{"formula": "Na2ZnCl4", "sg": "Cmmm, No. 65", "xc": "evGW0@r2SCAN", "calculated band gap [eV]": 7.42}